DFT results

optB88-vdW//rev-vdW-DF2 run on dissociation of adsorbed AlHI into AlI* and H* on Al-terminated Al3Ta(110) (remark: this method puts whole depositions too far uphill; the surface itself rearranges) finished: Δ_rE for separately adsorbed species = 0.54 eV
RPBE//rev-vdW-DF2 run on reaction Al(C2H5)2(MeCp)* → Al(C2H5)(MeCp)* + C2H5* on Al/Sc-terminated Al3Sc(111) (remark: this method puts whole depositions too far uphill) finished: Δ_rE for separately adsorbed species = -0.13 eV
RPBE//rev-vdW-DF2 run on Langmuir–Hinshelwood reaction between Al(CH3CH(CH2)CH3)3* and IrCl(CO)3* yielding Al(CH3CH(CH2)CH3)3Cl* and Ir(CO)3* on the Al/Ir-terminated IrAl(110) slab (remark: this method puts whole depositions too far uphill; a bond is so stretched that an adsorbate may be little more than its pieces) finished: Δ_rE for separately adsorbed species = -0.84 eV
RPBE//r2SCAN+rVV10 run on clean Si(001)-2×1 with −3.0% in-plane biaxial strain, reaction Sb (second layer) + Si (top layer) → Sb (top layer) + Si (second layer) (direct exchange between the top two layers; the two bonded atoms swap places directly, with no adatom or vacancy to help), periodic surface cell, 2.22 nm² (remark: not checked against measurements) finished: E_rxn = -1.26 eV
optB88-vdW//rev-vdW-DF2 run on the reaction SiI4* → SiI3* + I* on Si-terminated tetragonal MoSi2(112) precovered with 7.3 Si per nm², 1.24 nm² cell (remark: not checked against measurements; the surface itself rearranges; the layer rearranges into a lower form than its reference; the search may have missed a lower arrangement of the layer) finished: Δ_rE for separately adsorbed species = -1.24 eV
r2SCAN+rVV10//rev-vdW-DF2 run on the reaction SiH3SiH2* → SiH3* + SiH2* on Ni-terminated δ-Ni2Si(100) (axes b < a < c) (remark: not checked against measurements; a bond is so stretched that an adsorbate may be little more than its pieces) finished: Δ_rE for separately adsorbed species = -0.50 eV
RPBE//rev-vdW-DF2 run on reaction Al(CH3CH(CH2)CH3)(Cp)* → Al(CH3CH(CH2)CH3)* + (Cp)* on Al-terminated γ-TiAl(110) (remark: this method puts whole depositions too far uphill) finished: Δ_rE for separately adsorbed species = -0.46 eV
ωB97M-V//r2SCAN+rVV10 run on a-Si2N2O surface with 1.7 NH2 nm⁻², 3.4 OH nm⁻² and 3.4 NH nm⁻², reaction O-H* + B2H6 → O-BH2* + BH3* + H2 (with further changes of bonds), simulation cell cross-section 1.18 nm² (remark: not checked against measurements; its edge-sharing tetrahedra may be unusually reactive; one patch of a glass that a learned potential made; other bonds change too; the slab has a lower form) finished: energy of the separated products relative to the separated reactants = -0.46 eV
r2SCAN+rVV10//rev-vdW-DF2 run on the reaction TiBr4* + Si* → TiBr3* + SiBr* on Si-terminated C54-TiSi2(111) (remark: this method puts whole depositions too far uphill; the surface itself rearranges) finished: Δ_rE for separately adsorbed species = -0.07 eV
optB88-vdW//rev-vdW-DF2 run on the reaction Ti(CH3CH(CH3)O)(NH)* → Ti(CH3CH(CH3)O)N* + H* on N/Ti-terminated TiN(100) (remark: this method puts whole depositions too far uphill) finished: Δ_rE for separately adsorbed species = 0.94 eV
HSE06-D3(BJ)//r2SCAN+rVV10 run on amorphous Si3N4 film surface with NH2 and NH site densities of 4.3 and 4.3 nm⁻², respectively, reaction N-H* + AsH3 → N-AsH2* + H2, simulation cell cross-section 1.16 nm² (remark: not checked against measurements; its edge-sharing tetrahedra may be unusually reactive; one patch of a glass that a learned potential made; the slab has a lower form) finished: energy change of reaction from isolated reactants to adsorbed products = 0.20 eV, energy of the separated products relative to the separated reactants = 0.34 eV, byproduct desorption energy, E_des = 0.14 eV
RPBE//rev-vdW-DF2 run on CH3N(CH3)CH2C(CH3)O* → CH3CCH2N(CH3)CH3* + O* on Al/Ni-terminated NiAl(110) (remark: not checked against measurements) finished: Δ_rE for separately adsorbed species = -0.17 eV
rev-vdW-DF2 run on reaction Ir(MeCp)* + O* → Ir* + cyclo[C(CH3)(O)CHCHCHCH]* on Ir(111) (remark: this method puts whole depositions too far uphill) finished: Δ_rE for separately adsorbed species = 1.09 eV
optB88-vdW//rev-vdW-DF2 run on conversion of adsorbed CH3CH2C(O)CHCHCHCH and adsorbed oxygen into adsorbed CH3CH2C(O)CCHCHCH and adsorbed OH on Co(0001) (remark: not checked against measurements) finished: Δ_rE for separately adsorbed species = 0.21 eV
optB88-vdW//r2SCAN+rVV10 run on model SiOCH: methylated a-SiO2, 2.8 Si-CH3 nm⁻², 1.4 OH nm⁻², reaction O-[C10H23Si]* + Ru(EtCp)2 → O-Ru(EtCp)* + [C10H23Si]EtCp (Ru(EtCp)2 = bis(ethylcyclopentadienyl)ruthenium) at a full inhibitor layer of (dimethylamino)dimethyl(octyl)silane (bound by SiMe2(nOct)(NMe2) + H* → SiC10H23* + C2H7N; 0.7 per nm²), simulation cell cross-section 1.45 nm² (remark: not checked against measurements; one patch of a glass that a learned potential made; the slab may have a lower form) finished: energy change of reaction from isolated reactants to adsorbed products = 2.41 eV, energy of the separated products relative to the separated reactants = 3.73 eV
RPBE//rev-vdW-DF2 run on reaction Ru(dmbd)(CO)2* → Ru(CO)2* + dmbd* on Al-terminated RuAl(100), dmbd: 2,3-dimethylbutadiene (remark: this method puts whole depositions too far uphill) finished: Δ_rE for separately adsorbed species = -0.93 eV
rev-vdW-DF2 run on Hf(NH2)I2*-to-Hf(HI)(NH)I* step over the Hf/N-terminated HfN(100) facet (remark: this method puts whole depositions too far uphill; the program warned about an electronic state) finished: Δ_rE for separately adsorbed species = 2.11 eV
RPBE//rev-vdW-DF2 run on scission of chemisorbed CH3NH2 into adsorbed CH2NH2 and adsorbed H on CsCl-type RuSi(110) with Ru/Si termination (remark: not checked against measurements) finished: Δ_rE for separately adsorbed species = 0.77 eV
rev-vdW-DF2 run on dissociation of adsorbed CHCCHCO into CCCHCO* and H* on Si-terminated CoSi2(111) (remark: not checked against measurements) finished: Δ_rE for separately adsorbed species = 0.78 eV
rev-vdW-DF2//r2SCAN+rVV10 run on hydroxylated α-Al2O3(0001) with 15.3 bridging OH/nm², reaction O-AlMe(OiPr)* → O-AlMe(OH)* + MeCH=CH2 (alkene elimination; following O-H* + AlMe2(OiPr) → O-AlMe(OiPr)* + CH4; the grafted Al is bonded to one O and one OH of the surface), periodic surface cell, 1.37 nm² (remark: not checked against measurements) finished: overall reaction energy, products separated = 0.80 eV, ΔE_r to the adsorbed product state, prior to desorption = 0.43 eV, E_des (product) = 0.37 eV
rev-vdW-DF2 on r2SCAN+rVV10 geometries run on Ta2O5 in non-crystalline form, reaction Ta-O + NH3 → Ta-NH2 + H-O of one molecule with one Ta-O bond, local geometry of one site selected for a low transition state: Ta–O 2.04 Å, Ta–O–Ta 159°, 6 O nearest neighbours at the attacked Ta, 2 Ta at the leaving O (remark: the same calculation in r2SCAN+rVV10 missed its lab check on reaction energies; a learned potential made the glass; other bonds change too; the search is unsure in glasses with a metal; the attacked bond doesn't fully break; includes a lasting rearrangement of the glass) finished: E(product) − E(empty glass) − E(free molecule) = -0.04 eV
r2SCAN+rVV10 run on bare ruthenium(0001), reaction Hf(NEtMe)4 → C12H31HfN4* + H* (by C-H scission; Hf(NEtMe)4 = tetrakis(ethylmethylamido)hafnium) at a full inhibitor layer of (dimethylamino)trimethylsilane (bound by SiMe3(NMe2) → SiC5H14N* + ½ H2; 1.9 per nm²), less one molecule per cell,, simulation cell cross-section 1.57 nm² (remark: not checked against measurements; the inhibitors move aside, over an unknown barrier) finished: energy change of reaction from isolated reactants to adsorbed products = -3.27 eV
r2SCAN+rVV10 run on bare molybdenum(110), reaction MoO2(acac)2 → MoO(acac)2* + O* (MoO2(acac)2 = bis(acetylacetonato)dioxomolybdenum) at a full inhibitor layer of aniline (bound by aniline → C6H6N* + ½ H2; 2.6 per nm²), simulation cell cross-section 1.54 nm² (remark: not checked against measurements) finished: energy change of reaction from isolated reactants to adsorbed products = -1.69 eV
r2SCAN+rVV10//rev-vdW-DF2 run on transfer of one hydrogen atom from adsorbed CH3CH to the Mo/N-terminated β-Mo2N(001) surface to leave adsorbed CH2CH (remark: not checked against measurements) finished: Δ_rE for separately adsorbed species = -0.23 eV
rev-vdW-DF2 run on loss of one H atom from adsorbed CH3CHCH to the Ni(111) surface, leaving CH3CCH* and H* (remark: not checked against measurements) finished: Δ_rE for separately adsorbed species = -0.64 eV
r2SCAN+rVV10//rev-vdW-DF2 run on H loss from CH3CHC* to give CH2CHC* and H* on the Si-terminated (210) facet of HfSi (axis convention b < c < a) (remark: not checked against measurements) finished: Δ_rE for separately adsorbed species = 0.11 eV
r2SCAN on r2SCAN+rVV10 geometries run on amorphous SiC:H dielectric whose H atomic fraction is 42% (represented by Si40C44H60), reaction Si-C + H2O → Si-OH + H-C of one molecule with one Si-C bond, at one 1.9 Å bond chosen for a low-lying TS, where the attacked Si has 4 C neighbors and the leaving C has 4 Si, at 86°, 121° and 122° to the bond (remark: the same calculation in r2SCAN+rVV10 missed its lab check on reaction energies; the glass is a bond-switching model) finished: E(product) − E(empty glass) − E(free molecule) = 0.92 eV
rev-vdW-DF2 run on H-elimination step cyclo[CCH(O)CH2CH2CCHCH2CH2]* → cyclo[CCH(O)CH2CH2CCHCH2CH]* + H* on an Rh(211) slab (remark: not checked against measurements) finished: Δ_rE for separately adsorbed species = -0.53 eV
r2SCAN+rVV10 run on bare WC(0001), ending in W, reaction SiMe3(NMe2) → SiC4H12N* + CH3* (SiMe3(NMe2) = (dimethylamino)trimethylsilane), 0.88 nm² cell (remark: not checked against measurements) finished: reaction energy to the adsorbed products relative to the separated reactants (annealed surface) = -3.19 eV
optB88-vdW//rev-vdW-DF2 run on reaction SiH2SiH2* → 2 SiH2* on Si-terminated MnP-type RhSi(011) (axes b < a < c) (remark: not checked against measurements) finished: Δ_rE for separately adsorbed species = -0.34 eV
HSE06-D3(BJ)//r2SCAN+rVV10 run on amorphous HfO2 with 6.7×10¹⁴ OH/cm², reaction O-H* + HfCp2Cl2 → O-Hf(C5H5)2Cl* + HCl (HfCp2Cl2 = dichlorobis(cyclopentadienyl)hafnium) at a full inhibitor layer of aniline (bound by aniline + OH* → C6H6N* + H2O; 4.2 per nm²), less one molecule per cell,, simulation cell cross-section 1.19 nm² (remark: not checked against measurements; a surface atom is drawn up, over an unknown barrier; one patch of a glass that a learned potential made) finished: energy of the separated products relative to the separated reactants = 1.60 eV
optB88-vdW//r2SCAN+rVV10 run on Si(100)-(2×1):H with one H per dimer atom, reaction PH3 → PH2* + H* (opening one of the surface's Si-Si bonds), simulation cell cross-section 1.18 nm² (remark: not checked against measurements) finished: energy change of reaction from isolated reactants to adsorbed products = -0.40 eV